Simulation summary

Li3CsBr4 [Pm-3m, no. 221]; LDA; bulk modulus: 22 GPa
InGaSrS4 [P4/nbm, no. 125]; HSE06; elastic constant C13: 14.04 GPa; elastic constant C33: 115.6 GPa; elastic constant C44: 15.67 GPa; Poisson's ratio (Hill average): 0.257; longitudinal speed of sound in a polycrystal: 3.952 km/s; transverse speed of sound in a polycrystal: 2.261 km/s
NiCo [Pm-3m, no. 221]; r2SCAN+SOC; net magnetic moment: 1.31 μB per atom [observed: Co0.5Ni0.5 (alloy, fcc, Fm-3m): saturation moment per atom = 1.173 μB (298 K)]
CdCaK2Sb2 [P-4m2, no. 115], uniaxially strained by -1.2% along [100]; PET-MAD-S 1.6 (machine-learned potential) (remark: without LO-TO splitting); highest zone-center phonon frequency: 208 cm⁻¹